Computed values

According to HSE, the point defect Rb_Ba in BaCd2 (space group Imma) (site fraction 1/8) has a density of states within about 0.4 eV of the Fermi energy of 0.648 states/eV per atom.
At the r²SCAN level, the (11-20) surface of Ru2Ni3Cu2 (space group R3m) (6.4 Å film) (remark: doubtful) shows an electron work function of 4.5 eV.
According to HSE, the (100) surface of CoAgAl2 (space group I-4m2) (5.5 Å film) has an electron work function of 4.5 eV.
At the optB88-vdW level, the point defect Ar_i^0 in La3Ru2 (space group R-3c) (La-rich environment, 30 atoms per supercell) (remark: doubtful: it includes the strain energy of another functional's geometry) shows a defect formation energy of 2.4 eV.